cubic ScF3(110), terminated by a half layer of F, with ScF beneath, from the bulk band edges by DFT (r2SCAN) → electron affinity χ 4.81 eV
Ta5B2P(001) (space group I4/mcm), terminated by a half layer of P, with 2 Ta beneath by DFT (r2SCAN) → work function Φ 4.31 eV
MgCdTe2(110) (space group Pmc21), MgCdTe2-terminated, with MgCdTe2 beneath by r2SCAN+rVV10 → surface energy 0.38 J/m²
NaCl-type HgSe(110), terminated by a half layer of HgSe, with HgSe beneath by DFT (r2SCAN) → work function Φ 4.92 eV
Mg2NbN3 (space group C2/c), V_Nb center by r2SCAN with HSE06 band edges (remark: further charges may be stable) → (+1/+3) level relative to the valence band maximum 0.89 eV, (+1/+3) level's depth below the conduction band minimum 1.42 eV, (-4/+1) level relative to the valence band maximum 1.55 eV, (-4/+1) level's depth below the conduction band minimum 0.76 eV, (-5/-4) level relative to the valence band maximum 2.28 eV, (-5/-4) level's depth below the conduction band minimum 0.03 eV
TiW3(100) (space group P4/mmm), TiW-terminated, with 2 W beneath by DFT (r2SCAN) → work function Φ 4.71 eV
monoclinic Ga2O3, Ge_Ga–V_Ga pair by DFT (r2SCAN) (remark: v_Ga can rearrange into a lower defect) → complex binding energy ((Ge_Ga-V_Ga)^{0} from Ge_Ga^{+1} + V_Ga^{-1}, > 0 is attractive) 0.70 eV, complex binding energy ((Ge_Ga-V_Ga)^{-2} from Ge_Ga^{+1} + V_Ga^{-3}, > 0 is attractive) 1.73 eV
Na2C6O4Br2·4H2O (space group P-1) by r2SCAN+rVV10 → interlayer binding energy without relaxation of the isolated layer 44.2 meV Å⁻², interlayer d-spacing of the bulk 7.09 angstrom, shortest interatomic distance between layers 1.79 angstrom
CuAu-ordered Ga2AsP, O_As center by r2SCAN with HSE06 band edges → (-1/+1) level relative to the valence band maximum 0.90 eV, (-1/+1) level's depth below the conduction band minimum 1.00 eV
Y2Mo0.5Ti1.5O7 (space group Fd-3m), random solid solution by r2SCAN+U → atomic volume 11.9 A^3/atom
corundum (Al2O3), La_Al–Mg_Al pair by DFT (r2SCAN) → (-1/0) level relative to the valence band maximum 0.92 eV
zircon-type ZrSiO4, P_Si–Y_Zr pair by hybrid DFT (HSE06) → complex binding energy ((P_Si-Y_Zr)^{+1} from P_Si^{+1} + Y_Zr^{0}, > 0 is attractive) 0.20 eV, complex binding energy ((P_Si-Y_Zr)^{0} from P_Si^{+1} + Y_Zr^{-1}, > 0 is attractive) 0.45 eV, complex binding energy ((P_Si-Y_Zr)^{-2} from P_Si^{-1} + Y_Zr^{-1}, > 0 is attractive) -0.03 eV